First-principles data

According to r2SCAN shifted to the HSE06 gap+SOC, Br5Li2Tl3 [Immm] has a long-wavelength limit of the optical refractive index n∞ of 2.18, a high-frequency dielectric constant ε∞ of 4.77, a 589 nm refractive index of 2.31, a birefringence Δn at long wavelengths of 0.052, a birefringence at 589 nm of 0.081 and a direct-transition absorption onset at α = 1 × 10⁴ cm⁻¹ of 3.08 eV.